KBiNiTeO6 [Pc]; r2SCANh; calculated band gap: 3.6 eV
KBa3InAs2Te2 [P2/m]; r2SCAN+rVV10; volume: 37 Å³/atom
CuAl2BO6 [Pnma, no. 62]; r2SCAN+U; calculated least direct gap: 0.88 eV
RbGeCl3 [Pna21, no. 33]; r2SCAN+rVV10; binding energy of a hydrogen-like acceptor: 145.58 meV; orbital radius of a hydrogen-like acceptor: 7.0 Å; binding energy of a hydrogen-like donor: 228.78 meV; orbital radius of a hydrogen-like donor: 4.5 Å; static permittivity that screens a point charge: 7.8
PtAl7F24 [P-1, no. 2]; r2SCAN0; calculated band gap: 4.3 eV
La8Ta7SiO31F [P1, no. 1]; r2SCANh; density: 7.54 g/cm³; energy above competing phases: 38 meV/atom
Cu3MgCdIn3Si4S16 [Pc]; HSE06; calculated band gap with spin-orbit coupling: 2.74 eV
Zr3TiO (111) [Pm-3m, no. 221]; r2SCAN+rVV10; work function: 4.3 eV
kesterite Cu2ZnSiTe4; HSE06; calculated least direct gap: 1.55 eV; calculated band gap with spin-orbit coupling: 1.20 eV; density: 5.63 g/cm³; energy above competing phases: -11 meV/atom; vs observed: Cu2ZnSiTe4 (stannite, I-42m): band gap = 1.47 eV (300 K, direct); Cu2ZnSiTe4 (tetragonal): density = 5.795 g/cm³ (from X-ray cell); Cu2ZnSiTe4 (tetragonal, I-42m): band gap = 1.47 eV
Zr2WOs3 (11-23) [R-3m, no. 166]; r2SCAN; work function: 4.3 eV
LiMgZnAlS4 [I-4, no. 82]; r2SCAN; density: 2.56 g/cm³; energy above competing phases: 12 meV/atom; cohesive energy: 3.90 eV/atom
Ca3AlO (210) [Pm-3m, no. 221]; r2SCAN; work function: 2.8 eV
Sr6Ru5O18 (001) [P21/c, no. 14]; r2SCAN; work function: 4.2 eV
Pt3InSn5 [C2/c, no. 15]; r2SCAN; density: 10.66 g/cm³; energy above competing phases: -4 meV/atom; cohesive energy: 4.46 eV/atom; states at Fermi level: 0.29 per eV per atom
Mg6NbSb2N9 [C2/m, no. 12]; r2SCAN+rVV10; volume: 11 Å³/atom
KGaTiO4 [I-4, no. 82]; HSE06; calculated band gap: 6.1 eV
ThPd6Sn [Fm-3m]; r2SCAN; energy of formation: -0.7 eV/atom
K2LiAlAs2 [P-4m2, no. 115]; HSE06; calculated band gap: 1.2 eV
YOsIr [R-3m, no. 166]; r2SCAN; bulk modulus: 218 GPa
SmVO3 [Pnma, no. 62], H interstitial (H_i); r2SCAN+U (remark: 4f moments left out); binding energy of one added H atom: -1.57 eV; volume that one added H atom takes up: 6.1 Å³; change of the cell's net moment with one H atom added: 1 μB
ordered Sn0.5Si0.5O2 [I41/amd, no. 141]; r2SCAN; energy of formation: -2.3 eV/atom
Ti2Mo2N3 [Cmmm, no. 65]; PBEsol; shear modulus: 152 GPa; Young's modulus: 391 GPa
CaFe2O4-type BaLa2O4; r2SCAN; mean electron mass: 0.89 m_e
CoSbSe [Pmn21, no. 31]; r2SCAN+rVV10; energy of formation: -0.3 eV/atom
BeCo2O4 [Pnma, no. 62]; HSE06; volume: 8 Å³/atom
SrY2Rh9 [R-3m], (10-11) surface; r2SCAN; surface energy: 1.8 J/m2
RbHf5N6 [P63/mmc]; r2SCAN; elongation of the equilibrium shape: 1; flatness of the equilibrium shape: 8.12; share of the equilibrium shape on its main form of face: 81 %; mean surface energy of the equilibrium shape: 0.55 J/m²; sphericity of the equilibrium shape: 0.49
Rb8Pd3PtGe4O16 [P-4, no. 81]; HSE06; calculated band gap: 1.3 eV
Co2NbAl [I4/mmm, no. 139]; r2SCAN; calculated band gap: 0.0 eV
BiCoO3 [R3c, no. 161]; HSE06; calculated least direct gap: 2.05 eV
Nb10O23 [C2/m, no. 12]; r2SCAN (remark: the magnetic order is undecided); largest atomic moment: 0.26 μB; magnetisation: 0.03 T; size of the spin polarisation at Fermi level: 44 %; lead of parallel spins over the best other order: 0.0 meV per magnetic atom
chalcopyrite AgAlTe2; G0W0 from r2SCAN (with r2SCAN's spin-orbit coupling added); calculated excess of the least direct gap over the band gap by G0W0 with spin-orbit coupling: 0.00 eV